DFT results

sapphire (alumina), arsenic on the oxygen site, charge 0, spin 1/2, about C2 symmetry, nucleus: Al with 5 O at 1.76 to 2.17 Å and 1 As at 2.15 Å, 2.15 Å from the atom with the most spin, mean of 2 alike
functional: r2SCAN on HSE06 geometries
²⁷Al quadrupolar coupling constant: -18.5 MHz
N↑ − N↓ in the atom's Voronoi cell: 0.002 electrons

wurtzite AlN (space group P63mc), C on N's site, charge +1, spin 1, about C1 symmetry, nucleus: Al with 3 N at 1.84 to 1.87 Å and 1 C at 2.06 Å, 2.06 Å from the atom with the most spin
functional: DD-PBE0 on HSE06 geometries
²⁷Al quadrupolar coupling constant: 11.7 MHz
N↑ − N↓ in the atom's Voronoi cell: 0.060 electrons